Formula, Case, Theory, Remark, Core-level Si 2p binding-energy shift (relative to the same atom without the defect) [eV]
(001)Si/SiO2 structure (model no. 2), "Si atom (bonded to 1 H at 1.48 Å, 1 O at 1.62 Å and 2 Si at 2.30 to 2.31 Å; bonded to the added H; 2.3 Å into the Si from the interface) at a regular Si-Si bond with added H (charge 0; spin moment 1 μB; 1.8 Å into the Si from the interface) in a stack", PBEsol ΔSCF on HSE06 geometries, "atoms' shifts narrowly missed their lab check; one small model of the interface; the mean of any spin-split line; atoms move off their sites; the passivant doesn't stay bonded at the defect; the named bond stays whole, and another breaks; the frozen core made Si's shifts 12% too large in test molecules", -0.39